The (010) face of orthorhombic AlBaH₅ (Pna2₁) was studied in G0W0@r2SCAN, with the vacuum from r2SCAN, where its electron affinity by G0W0 equals 1.30 eV and its ionisation energy by G0W0 at the most stable face equals 6.02 eV.
The (101̄1) face of palmierite-type Nb₂Ba₃O₈ was studied in G0W0@r2SCAN, with the vacuum from r2SCAN (remark: about 1.4 eV more on a face of like energy; the crystal distorts in a learned potential), where its electron affinity by G0W0 equals -0.42 eV and its ionisation energy by G0W0 at the most stable face equals 6.29 eV.
The (0001) face of rhombohedral InGeSe (R3̄m) was studied in band alignment in G0W0 (on r2SCAN's bands), where its electron affinity by G0W0 equals 5.03 eV, its margin for making hydrogen at pH 7 by G0W0 equals -1.00 eV, its margin for making oxygen at pH 7 by G0W0 equals 0.57 eV and its limiting margin for splitting neutral water by G0W0 at the most stable face equals -1.00 eV.
Within G0W0@r2SCAN, with the vacuum from r2SCAN, the (11-20) surface of Sr6CdHf(BO3)6 (R-3) (remark: about 1.6 eV more on a face of like energy) is found to have an electron affinity by G0W0 of -0.93 eV and an ionisation energy by G0W0 at the most stable face of 6.10 eV.
The (211) surface of Cd2Ta2O7 (Fd-3m) was studied in band alignment in G0W0 (on r2SCAN's bands) (remark: a learned potential puts a cut that couldn't be used 0.13 J/m² lower), where its electron affinity by G0W0 equals 3.71 eV, its margin for making hydrogen at pH 7 by G0W0 equals 0.31 eV, its margin for making oxygen at pH 7 by G0W0 equals 2.30 eV and its limiting margin for splitting neutral water by G0W0 at the most stable face equals 0.31 eV.